According to r²SCAN+rVV10, Ge substituting for Al in CaAlSiO4F (space group C2/c) (1 in 6) has a total spin moment m_s of the cell of 1 μ_B and a highest spin magnetic moment among all atomic sites of 0.302 μ_B.

At the mTASK level, a substitutional Co impurity at the Mg site in post-perovskite MgSiO3 (1 out of 6) shows a total spin moment m_s of the cell of 3.001 μ_B and a highest spin magnetic moment among all atomic sites of 2.754 μ_B.

According to r²SCAN+rVV10, a substitutional Ni impurity at the Ge site in kesterite-type Cu2ZnGeS4 (1 out of 5) has a total spin moment m_s of the cell of 2 μ_B and a highest spin magnetic moment among all atomic sites of 1.255 μ_B.

According to DFT-r2SCAN, a neutral Cr vacancy in CuCrO2 (space group Cmcm) (32-atom host supercell) has a total spin moment m_s of the cell of 2 μ_B and a highest spin magnetic moment among all atomic sites of 2.555 μ_B.

At the DFT-HSE06 level, a neutral Cd vacancy in BaCdS2 (space group Pnma) (32-atom cell) (remark: doubtful) shows a total spin moment m_s of the cell of 0.498 μ_B and a highest spin magnetic moment among all atomic sites of 0.054 μ_B.

At the optB88-vdW level, a substitutional Sn impurity at the Fe site in NaFeO2 (space group Pc) (1 out of 8) shows a total spin moment m_s of the cell of 4 μ_B and a highest spin magnetic moment among all atomic sites of 3.622 μ_B.

At the TASK level, Ag substituting for Zn (site 6 of 6) in ZnO (space group P3m1) (16.7% Ag) shows a total spin moment m_s of the cell of 0.985 μ_B and a highest spin magnetic moment among all atomic sites of 0.556 μ_B.

According to HISS, a substitutional Bi impurity at the S site (site 2 of 2) in a sheet of Sn3S5Se (1 out of 20) has a total spin moment m_s of the cell of 1 μ_B and a highest spin magnetic moment among all atomic sites of 0.280 μ_B.

At the r²SCAN+D3(BJ)-ATM level, a neutral Tl vacancy (site 2 of 2) in RbLaTl2I6 (space group R3) (30-atom host supercell) shows a total spin moment m_s of the cell of 1 μ_B and a highest spin magnetic moment among all atomic sites of 0.095 μ_B.

At the PBEsol+SOC level, a neutral Ba vacancy in BaY2O4 (space group Fd-3m) (28-atom host supercell) shows a total spin moment m_s of the cell of 1.996 μ_B, a highest spin magnetic moment among all atomic sites of 0.360 μ_B and a maximum on-site orbital magnetic moment (absolute value) of 0.009 μ_B.

According to DFT-PBEsol, a substitutional Mg impurity at the Hf site in HfGeO4 (space group I41/a) (1 out of 4) has a total spin moment m_s of the cell of 2 μ_B and a highest spin magnetic moment among all atomic sites of 0.180 μ_B.

At the HSE12 level, a substitutional Se impurity at the I site in BaTeI (space group C2/m) (1 out of 10) (remark: doubtful) shows a total spin moment m_s of the cell of 1 μ_B.

At the DFT-PBEsol level, a neutral P vacancy (site 3 of 5) in InGaAl3P5 (space group Cm) (30-atom host supercell) (remark: doubtful: the moment doesn't fit the electron count, so bands are partly filled on this k-mesh) shows a total spin moment m_s of the cell of 0.875 μ_B and a highest spin magnetic moment among all atomic sites of 0.052 μ_B.

At the r²SCAN+D4 level, a neutral As antisite on the Ag site in CaAgAsO4 (space group Cmcm) (28-atom host supercell) shows a total spin moment m_s of the cell of 2 μ_B and a highest spin magnetic moment among all atomic sites of 0.689 μ_B.

At the mBEEF level, a substitutional W impurity at the Ta site in K3Ta2BiO9 (space group P-3m1) (1 out of 4) shows a total spin moment m_s of the cell of 0.937 μ_B and a highest spin magnetic moment among all atomic sites of 0.231 μ_B.

At the DFT-r2SCAN level, a substitutional Ag impurity at the Ni site (site 2 of 3) in Ba6Ni5O15 (space group R32) (1 out of 5) shows a total spin moment m_s of the cell of 5.003 μ_B and a highest spin magnetic moment among all atomic sites of 1.806 μ_B.